Computed values

Within GFN1-xTB (tight binding), Ti<sub>5</sub>CN<sub>4</sub> [C2/m, no. 12] ((001) biaxial strain, ε = -1%) is found to have an average volume per atom of 9.2 Å³ per atom. Li2VNbO6 [R-3] was studied in PBEsol, where its calculated band gap equals 1.35 eV. CsKPtF<sub>6</sub> (cesium potassium platinum fluoride) [F-43m, no. 216] was studied in PBE (remark: doubtful), where its lowest optical-branch frequency at the BZ center (negative for an imaginary mode) equals -55.12 cm⁻¹. Within PBE, GaInO<sub>3</sub> (gallium indium oxide) [R3c, no. 161] ((0001) biaxial strain, ε = +3%) is found to have a directional harmonic mean hole mass ⟨1/m<sub>h</sub>*⟩⁻¹ of 1.853 m_e and an average in-plane normal stress (+ tensile, − compressive) of 9.929 GPa. CoPtPd<sub>2</sub>Si<sub>4</sub> (cobalt platinum palladium silicide) [Pm, no. 6] (uniaxial [010] strain of +3%, laterally clamped) was studied in PBE, where its density of states within about 0.2 eV of the Fermi energy equals 0.267 states/eV per atom. Within PET-MAD-S 1.6 (machine-learned potential), Zn<sub>2</sub>GeSiN<sub>4</sub> [P2<sub>1</sub>, no. 4] is found to have an average volume per atom of 10.8 Å³ per atom. hcp Ru [P63/mmc] was studied in GFN1-xTB (tight binding), where its Hill shear modulus equals 146.6 GPa, its polycrystalline Young's modulus (Hill) equals 358.6 GPa, its elastic stiffness coefficient c<sub>11</sub> equals 411.6 GPa, its elastic stiffness coefficient c<sub>12</sub> equals 114.9 GPa, its elastic stiffness coefficient c<sub>13</sub> equals 106.6 GPa and its elastic stiffness coefficient c<sub>33</sub> equals 468.8 GPa. In the lab, it shows a shear modulus of 172.6 GPa, a Young's modulus of 414 GPa (annealed), a C11 of 562.6 GPa (hcp, single crystal, 298 K, adiabatic), a C12 of 187.8 GPa (hcp), a C13 of 168 GPa (hexagonal, single crystal, 298 K) and a C33 of 624.2 GPa (hcp). Within mBJ, PbMgSe<sub>2</sub> (lead magnesium selenide) [Cm, no. 8] is found to have an electron effective mass m* of 0.18 m_e. Within PBEsol, WO3 [P4/nmm] (+0.75% uniaxial strain along [001]) (remark: doubtful) is found to have an electron effective mass m* of 0.24 m_e. Experimentally, unstrained WO3 (P21/c) has an electron mass of 0.9 m_e (298 K, approximate value). Within PBE, GaAlO<sub>3</sub> (gallium aluminum oxide) [R-3, no. 148] (uniaxial strain ∥ [0001]: +1.2%) is found to have an electron effective mass m* of 0.31 m_e. Within HSE06, a sheet of H<sub>2</sub>FeO<sub>2</sub> (+1% equibiaxial in-plane strain) is found to have a calculated band gap of 1.51 eV. TiSSe [P3m1] (on the lattice of HfSSe) was studied in r²SCAN+D3(BJ), where its directional harmonic mean hole mass ⟨1/m<sub>h</sub>*⟩⁻¹ equals 0.218 m_e, its Hill shear modulus equals 18.04 GPa, its polycrystalline Young's modulus (Hill) equals 39.74 GPa, its elastic stiffness coefficient c<sub>11</sub> equals 90.92 GPa and its elastic stiffness coefficient c<sub>12</sub> equals 10.54 GPa. Within PBE+D3(BJ), nevskite (bismuth monoselenide) [P-3m1, no. 164] ((0001) biaxial strain, ε = -1.6%) is found to have a strain-induced change in total energy of 3.722 meV/atom and an average in-plane normal stress (+ tensile, − compressive) of -1.244 GPa. Within PBEsol, CoSb<sub>6</sub>Te<sub>2</sub> [P-62m, no. 189] (remark: doubtful) is found to have a DOS at the Fermi level of 0.633 states/eV per atom. Within LDA, Zn<sub>3</sub>O<sub>2</sub>S [Imm2, no. 44] (external pressure of 3 GPa) is found to have an average volume per atom of 13.2 Å³ per atom. Within PBE, TiReTe<sub>4</sub> (titanium rhenium telluride) [P-6m2, no. 187] is found to have a density of states within about 0.2 eV of the Fermi energy of 0.680 states/eV per atom and a spin polarisation of the electronic states near the Fermi level of 3.05 %.